First-principles data

## trigonal SiC3 (P31m, #157)
LDA results
heat of formation: 0.29 eV per atom

## monoclinic PdAg4Sn (C2/m, #12)
r2SCAN+rVV10 results
heat of formation: -0.09 eV per atom

## trigonal Li2TeI6 (P-31m, #162)
SCAN results
remark: doubtful: it includes the strain energy of another functional's geometry
heat of formation: -0.89 eV per atom

## monoclinic Sn5SSe4 (C2/m, #12)
r2SCAN+rVV10 results
heat of formation: -0.45 eV per atom

## HfTiN (P3m1)
RPA@r2SCAN results
heat of formation: -1.23 eV per atom

## tetragonal Zr4NiSn (I422, #97)
PBEsol results
heat of formation: -0.34 eV per atom

## orthorhombic Fr2Na6Te3Se (Fmm2, #42)
SCAN results
remark: doubtful: it includes the strain energy of another functional's geometry
heat of formation: -1.04 eV per atom

## monoclinic NiGa2S4 (nickel gallium sulfide) (C2/m, #12)
HSE06 results
remark: doubtful: it includes the strain energy of another functional's geometry
heat of formation: -0.82 eV per atom

## hexagonal NbIrCo (P63/mmc, #194)
r2SCAN results
heat of formation: -0.36 eV per atom

## BaZrIr (P4/nmm)
r2SCAN+SOC results
heat of formation: -0.56 eV per atom

## rhombohedral MgY4Zn2Al (R-3m, #166)
SG4 results
heat of formation: -0.29 eV per atom

## NbRhCo4 (F-43m)
SOGGA results
heat of formation: -0.17 eV per atom

## trigonal TlBiCl6 (P312, #149)
rVV10 results
heat of formation: -0.99 eV per atom

## tetragonal K2CdSnS4 (I-42m, #121)
r2SCAN results
heat of formation: -1.05 eV per atom

## cubic SrMgIn2 (Fm-3m, #225)
SevenNet-0 (machine-learned potential) results
heat of formation: -0.28 eV per atom

## monoclinic ZrTaSi2O7 (C2, #5)
r2SCAN results
remark: doubtful: a missing or small moment may come from starting with too little spin, or none
heat of formation: -2.83 eV per atom